formula	case	functional	remark	shortest bond from the adsorbed Ga to the surface's As [Å]	Hirshfeld charge of the adsorbed Ga atom [e]	Hirshfeld charge of the adsorbed C atom [e]
clean Si(001)-2×1, with its top layer of As	reaction GaCH3(g) → GaCH3* (adsorption of a growth species), 2.36 nm² cell	r2SCAN+rVV10	a bond of the slab itself opens	2.43	0.29	-0.23